[ωB97M-V//ωB97X-D3(BJ)] gaseous Mo(CO)(NH3), name: ammine(carbonyl)molybdenum: change in the cation's energy on relaxing from the neutral's geometry = -0.38 eV
[ωB97M-V//ωB97X-D3(BJ)] gaseous SbF5, name: antimony pentafluoride: change in the cation's energy on relaxing from the neutral's geometry = -1.44 eV, change in the anion's energy on relaxing from the neutral's geometry = -1.47 eV
[ωB97M-V//ωB97X-D3(BJ)] gaseous TiCp2Cl, name: chlorobis(cyclopentadienyl)titanium: change in the cation's energy on relaxing from the neutral's geometry = -0.06 eV, change in the anion's energy on relaxing from the neutral's geometry = -0.24 eV
[ωB97M-V//ωB97X-D3(BJ)] gaseous SiMe3(CF3), name: trimethyl(trifluoromethyl)silane: change in the cation's energy on relaxing from the neutral's geometry = -1.34 eV
[ωB97M-V//ωB97X-D3(BJ)] gaseous HfHF3, name: trifluorohydridohafnium: change in the cation's energy on relaxing from the neutral's geometry = -0.89 eV
[ωB97M-V//ωB97X-D3(BJ)] gaseous Pt(CO)3(NH3), name: amminetricarbonylplatinum: change in the cation's energy on relaxing from the neutral's geometry = -1.12 eV, change in the anion's energy on relaxing from the neutral's geometry (the anion is in loosely held pieces) = -0.99 eV
[ωB97M-V//ωB97X-D3(BJ)] gaseous S2, name: disulfur: change in the cation's energy on relaxing from the neutral's geometry = -0.11 eV, change in the anion's energy on relaxing from the neutral's geometry = -0.19 eV
[ωB97M-V//ωB97X-D3(BJ)] gaseous GeCl3(NiPr2), name: trichloro(diisopropylamino)germane: change in the cation's energy on relaxing from the neutral's geometry = -0.51 eV
[ωB97M-V//ωB97X-D3(BJ)] gaseous GeHMeCl2, name: dichloro(methyl)germane: change in the cation's energy on relaxing from the neutral's geometry = -0.48 eV
[ωB97M-V//ωB97X-D3(BJ)] gaseous CoF2(NH2), name: amidodifluorocobalt (remark: a ground state's spin is unsure): change in the cation's energy on relaxing from the neutral's geometry = -0.38 eV
[ωB97M-V//ωB97X-D3(BJ)] gaseous Ga(NEt2)3, name: tris(diethylamido)gallium: change in the cation's energy on relaxing from the neutral's geometry = -0.50 eV
[ωB97M-V//ωB97X-D3(BJ)] gaseous ZrMeF, name: fluoro(methyl)zirconium (remark: a ground state's spin is unsure): change in the cation's energy on relaxing from the neutral's geometry = -0.18 eV, change in the anion's energy on relaxing from the neutral's geometry = -0.04 eV
[ωB97M-V//ωB97X-D3(BJ)] gaseous Zn(NCO), name: (isocyanato)zinc: change in the cation's energy on relaxing from the neutral's geometry = -0.28 eV, change in the anion's energy on relaxing from the neutral's geometry = -0.28 eV
[ωB97M-V//ωB97X-D3(BJ)] gaseous YCl2(NCO), name: dichloro(isocyanato)yttrium: change in the cation's energy on relaxing from the neutral's geometry = -0.57 eV, change in the anion's energy on relaxing from the neutral's geometry = -0.14 eV
[ωB97M-V//ωB97X-D3(BJ)] gaseous n-Si4H10, name: tetrasilane: change in the cation's energy on relaxing from the neutral's geometry = -0.98 eV
[ωB97M-V//ωB97X-D3(BJ)] gaseous ZrCl2(OMe), name: dichloro(methoxo)zirconium: change in the cation's energy on relaxing from the neutral's geometry = -0.24 eV, change in the anion's energy on relaxing from the neutral's geometry = -0.07 eV